Simulation summary

[ωB97M-V/SMD//B3LYP-D4] first intermediate in the aqueous cleavage of the Si-Ge bond of SiH2(OH)-GeH3 (a cluster model of SiGe) by F⁻ with NH4⁺, 3 further explicit waters, etchant at 1 mol/L, its parts already together, associative path; at this point: adduct: Wiberg index of the scissile Si–Ge bond to the leaving group = 0.92, IAO partial charge of the central Si = 0.96 e, IAO charge q(Ge) of the leaving atom = 0.12 e, WBI(Si–F, new bond) = 0.35
[ωB97M-V/SMD//B3LYP-D4] second transition state of F⁻ attack on the SiGe model cluster SiF3-Ge(SiH3)3 in aqueous solution (Si–Ge cleavage pathway), 3 further explicit waters, etchant at 1 mol/L, associative path; at this point: Si-O forms: Wiberg index of the scissile Si–Ge bond to the leaving group = 0.82, IAO partial charge of the central Si = 1.75 e, IAO charge q(Ge) of the leaving atom = -0.37 e, WBI of the forming Si–O bond = 0.09
[ωB97M-V/SMD//B3LYP-D4] the intermediate in the aqueous oxidation of the Si-Ge bond of Si(GeH3)2(OH)-GeH3 (a cluster model of SiGe) by H2O2 with NH3, 3 further explicit waters, etchant at 1 mol/L, its parts already together, multistep oxidation; at this point: adduct: Wiberg index of the scissile Si–Ge bond to the leaving group = 0.86, IAO partial charge of the central Si = 0.87 e, IAO charge q(Ge) of the leaving atom = 0.13 e
[ωB97M-V/SMD//B3LYP-D4] first transition state in water of acid Si-Ge bond hydrolysis in Si(OH)3-GeH3, cluster model of SiGe, with H3O⁺, 3 further explicit waters, etchant at 1 mol/L, associative path; at this point: Si-O forms: Wiberg index of the scissile Si–Ge bond to the leaving group = 0.89, IAO partial charge of the central Si = 1.55 e, IAO charge q(Ge) of the leaving atom = 0.15 e, WBI of the forming Si–O bond = 0.23
[ωB97M-V/SMD//B3LYP-D4] second transition state for cleavage of the Si–Ge bond in the SiGe cluster model Si(GeH3)2(OH)-GeH3 by NH2O⁻ in water, 3 further explicit waters, etchant at 1 mol/L, associative path; at this point: Si-Ge breaks (remark: the vibrations don't confirm a saddle): Wiberg index of the scissile Si–Ge bond to the leaving group = 0.25, IAO partial charge of the central Si = 1.04 e, IAO charge q(Ge) of the leaving atom = -0.31 e
[ωB97M-V/SMD//B3LYP-D4] the second transition state in the aqueous oxidation of the Si-Ge bond of Si(OH)2F-GeH3 (a cluster model of SiGe) by H2O2, 3 further explicit waters, etchant at 1 mol/L, multistep oxidation; at this point: Ge-O forms, Si-Ge breaks, O-O breaks and H transfer: Wiberg index of the scissile Si–Ge bond to the leaving group = 0.63, IAO partial charge of the central Si = 1.70 e, IAO charge q(Ge) of the leaving atom = 0.15 e